Hf3 Mn2 Pd1 (P4/mmm, tetragonal), (110) facet, 9.0 Å thick; r²SCAN; average nearest-neighbor distance ⟨d_NN⟩ 2.711 Å; extent of the slab's atomic coordinates along the surface normal 7.680 Å; shortest interatomic distance d_min 2.670 Å
LaZnSi (P63/mmc), (11-20) surface, 6.3 Å film; r²SCAN; average nearest-neighbor distance ⟨d_NN⟩ 2.653 Å; extent of the slab's atomic coordinates along the surface normal 4.279 Å; shortest interatomic distance d_min 2.376 Å
Mg1 Sn1 Sr1 (Pnma, orthorhombic), (001) facet, 17.5 Å thick; r²SCAN; average nearest-neighbor distance ⟨d_NN⟩ 3.065 Å; extent of the slab's atomic coordinates along the surface normal 16.58 Å; shortest interatomic distance d_min 2.823 Å
ZrTiSiGe (Pm), (010) surface, 5.5 Å film; r²SCAN; average nearest-neighbor distance ⟨d_NN⟩ 2.543 Å; extent of the slab's atomic coordinates along the surface normal 4.009 Å; shortest interatomic distance d_min 2.435 Å
Co3 Si1 U2 (P6₃/mmc, hexagonal), (10-10) facet, 13.1 Å thick; PBEsol; average nearest-neighbor distance ⟨d_NN⟩ 2.456 Å; extent of the slab's atomic coordinates along the surface normal 11.63 Å; shortest interatomic distance d_min 2.296 Å
ordered SrMg₀.₅Zn₀.₅, (110)-oriented film, slab thickness of about 14 Å, indexed in the ordered cell, Zn atoms nearest the surface replaced with Ag; PBEsol; average nearest-neighbor distance ⟨d_NN⟩ 3.298 Å; out-of-plane distance between the outermost atoms 11.15 Å; d_NN between a substituted site and the rest of the film 3.129 Å
LaCoNiP2 (I-4m2), (100) surface, 7.6 Å film; r²SCAN; average nearest-neighbor distance ⟨d_NN⟩ 2.360 Å; extent of the slab's atomic coordinates along the surface normal 5.978 Å; shortest interatomic distance d_min 2.135 Å
CuIn3 (P21/m), (110) surface, 7.1 Å film; r²SCAN; average nearest-neighbor distance ⟨d_NN⟩ 2.719 Å; extent of the slab's atomic coordinates along the surface normal 5.956 Å; shortest interatomic distance d_min 2.651 Å